First-principles data

Calculations on Ir3Sn2Pb (R32) with LDA yield an E_f of -0.09 eV per atom. With r2SCAN+D3(BJ), we obtain for SrGeN2 (I-42d, #122) an E_f of -0.78 eV per atom. With RPA@r2SCAN, we obtain for Ge3C (R-3m) (remark: doubtful: it includes the strain energy of another functional's geometry) an E_f of 0.53 eV per atom. With rVV10, we obtain for TiMoReS6 (Cm, #8) an E_f of -0.98 eV per atom. With r2SCAN+D3(BJ)+SOC, we obtain for Li2YBiTe4 (P2/m, #10) an E_f of -1.04 eV per atom. With r²SCAN, we obtain for Cd3Te2Cl2 (I2_13, #199) an E_f of -0.83 eV per atom. Calculations on Ge3As4 (I-43d, #220) with PBEsol yield an E_f of 0.18 eV per atom. With r2SCAN+SOC, we obtain for IrPdAl4 (C2/m, #12) an E_f of -0.68 eV per atom.